Formula; System; Functional; Remark; Result
amorphous HfO2 with 6.7 OH per nm²; "reaction O-H* + HfCp(NMe2)3 → O-Hf(C5H5)(NMe2)2* + HNMe2 (HfCp(NMe2)3 = (cyclopentadienyl)tris(dimethylamido)hafnium) at a full inhibitor layer of 1-hexyne (bound by BuCCH + OH* → C6H9* + H2O; 5.0 per nm²), less one molecule per cell,, 1.19 nm² cell, gas at 10 Pa"; transition-state theory on r2SCAN+rVV10; "not checked against measurements; from a constrained structure, not a true saddle; one patch of a glass that a learned potential made; the final products' energy is unknown; with estimated vibrations"; "log10 of the net turnover frequency in s⁻¹ at 150 °C, neglecting competing reactions -38.9; log10 of the net turnover frequency in s⁻¹ at 250 °C, neglecting competing reactions -32.9; log10 of the net turnover frequency in s⁻¹ at 350 °C, neglecting competing reactions -28.7"
pristine TiN(100); "reaction [C5H7N2]* + Ru(tmm)(CO)3 → [C5H7N2]Ru(tmm)(CO)2* + CO (Ru(tmm)(CO)3 = tricarbonyl(trimethylenemethane)ruthenium) at a full inhibitor layer of 1,3-dimethylimidazol-2-ylidene (bound by IMe → C5H7N2* + ½ H2; 3.4 per nm²), 1.78 nm² cell"; r2SCAN+rVV10; "not checked against measurements; from a constrained structure, not a true saddle"; energy of the transition state with respect to the separated reactants 3.35 eV
amorphous SiO2 with 4.1 OH per nm²; "reaction O-H* + Y(MeCp)3 → O-Y(MeCp)2* + MeCpH (Y(MeCp)3 = tris(methylcyclopentadienyl)yttrium) at a full inhibitor layer of (dimethylamino)trimethylsilane (bound by SiMe3(NMe2) + H* → SiC3H9* + C2H7N; 2.8 per nm²), 1.45 nm² cell, gas at 10 Pa"; transition-state theory on optB88-vdW//r2SCAN+rVV10; "not checked against measurements; a spectator ligand has slipped on or left its metal; one patch of a glass that a learned potential made; the slab has a lower form; with estimated vibrations"; "k_B T² d ln k/dT for the reaction from the adsorbed state at 250 °C 3.10 eV; log10(k/s⁻¹) from the adsorbed state at 250 °C -18.3; log10 of the reactive sticking probability at 250 °C -27.6"